Calculated properties

BEEF-vdW on rev-vdW-DF2 geometries gives an ordered monolayer of the thiol C8H18S (R-SH → RS* + ½ H2, R = octyl) on bare Nb(110) (5.21 molecules per nm², 2 per cell) (remark: not checked against measurements) a SAM formation energy per molecule vs the unfunctionalized surface and gas-phase precursor (negative if exothermic) of -2.62 eV and a substrate work function before coating of 4.69 eV.
rev-vdW-DF2 gives an ordered monolayer of the carboxylic acid C13H26O2 (R-COOH → RCOO* + H*, R = dodecyl, H* on a surface anion) on adsorbate-free α-Al2O3(1-102) (coverage 2.74 molecules nm⁻², 2 per surface cell) (remark: not checked against measurements) a SAM formation energy per molecule vs the unfunctionalized surface and gas-phase precursor (negative if exothermic) of -3.79 eV and a reaction energy per unit area relative to the uncoated surface and gas-phase molecules (negative = favorable) of -10.4 eV/nm².
rev-vdW-DF2 gives an ordered monolayer of the alkyne C12H5F17 (R-C≡CH → RCC* + ½ H2, R = 1H,1H,2H,2H-perfluorodecyl) on clean Co(0001) (coverage 3.81 molecules nm⁻², 2 per surface cell) (remark: not checked against measurements) a SAM formation energy per molecule vs the unfunctionalized surface and gas-phase precursor (negative if exothermic) of -2.76 eV, a reaction energy per unit area relative to the uncoated surface and gas-phase molecules (negative = favorable) of -10.5 eV/nm² and a substrate work function before coating of 5.23 eV.
r2SCAN+rVV10 on rev-vdW-DF2 geometries gives an ordered monolayer of the thiol C10H5F17S (R-SH → RS* + H*, R = 1H,1H,2H,2H-perfluorodecyl, H* on a surface anion) on clean rutile TiO2 (110) surface (coverage 2.09 molecules nm⁻², 2 per surface cell) (remark: not checked against measurements; sensitive to the slab's thickness) a SAM formation energy per molecule vs the unfunctionalized surface and gas-phase precursor (negative if exothermic) of -1.89 eV.
optB88-vdW on rev-vdW-DF2 geometries gives an ordered monolayer of the amine C12H27N (R-NH2 → RNH2*, R = dodecyl) on bare WC(0001), ending in W (coverage 5.47 molecules nm⁻², 2 per surface cell) (remark: not checked against measurements) a SAM formation energy per molecule vs the unfunctionalized surface and gas-phase precursor (negative if exothermic) of -2.34 eV.
BEEF-vdW on rev-vdW-DF2 geometries gives an ordered monolayer of the alcohol C18H38O (R-OH → RO* + ½ H2, R = octadecyl) on clean NiAl(110) surface (coverage 3.46 molecules nm⁻², 2 per surface cell) (remark: not checked against measurements) a SAM formation energy per molecule vs the unfunctionalized surface and gas-phase precursor (negative if exothermic) of -1.96 eV and a substrate work function before coating of 4.89 eV.
BEEF-vdW on rev-vdW-DF2 geometries predicts that an ordered monolayer of the thiol C10H5F17S (R-SH → RS* + H*, R = 1H,1H,2H,2H-perfluorodecyl, H* on a surface anion) on clean AlN(10-10) surface (coverage 2.59 molecules nm⁻², 2 per surface cell) (remark: not checked against measurements; a packing with broken molecules is lower, so the layer may not last) has a SAM formation energy per molecule vs the unfunctionalized surface and gas-phase precursor (negative if exothermic) of -3.49 eV.
optB88-vdW on rev-vdW-DF2 geometries predicts that an ordered monolayer of the phosphonic acid C11H26NO3P (R-PO(OH)2 → RPO3H* + ½ H2, R = 11-aminoundecyl) on clean TiN(100) surface (coverage 3.74 molecules nm⁻², 1 per surface cell) (remark: not checked against measurements) has a SAM formation energy per molecule vs the unfunctionalized surface and gas-phase precursor (negative if exothermic) of -4.60 eV.
r2SCAN+rVV10 on rev-vdW-DF2 geometries gives an ordered monolayer of the thiol C7H8S (R-SH → RS* + ½ H2, R = benzyl) on bare Ta(110) (5.21 molecules per nm², 2 per cell) (remark: not checked against measurements) a SAM formation energy per molecule vs the unfunctionalized surface and gas-phase precursor (negative if exothermic) of -3.15 eV and a substrate work function before coating of 5.02 eV.
BEEF-vdW on rev-vdW-DF2 geometries predicts that an ordered monolayer of the sulfonic acid C4H10O3S (R-SO3H → RSO3* + ½ H2, R = butyl) on clean Cu(100) (coverage 5.26 molecules nm⁻², 2 per surface cell) (remark: not checked against measurements) has a SAM formation energy per molecule vs the unfunctionalized surface and gas-phase precursor (negative if exothermic) of -0.97 eV and a substrate work function before coating of 4.74 eV.
BEEF-vdW on rev-vdW-DF2 geometries gives an ordered monolayer of the thiol C10H5F17S (R-SH → RS* + H*, R = 1H,1H,2H,2H-perfluorodecyl, H* on a surface anion) on clean hexagonal La2O3(0001) (coverage 2.49 molecules nm⁻², 1 per surface cell) (remark: not checked against measurements; includes a rearrangement of the surface) a SAM formation energy per molecule vs the unfunctionalized surface and gas-phase precursor (negative if exothermic) of -1.72 eV.
BEEF-vdW on rev-vdW-DF2 geometries predicts that an ordered monolayer of the carboxylic acid C12H22O2 (R-COOH → RCOO* + ½ H2, R = undec-10-enyl) on bare Ag(111) (3.97 molecules per nm², 2 per cell) (remark: not checked against measurements) has a SAM formation energy per molecule vs the unfunctionalized surface and gas-phase precursor (negative if exothermic) of -0.68 eV and a substrate work function before coating of 4.67 eV.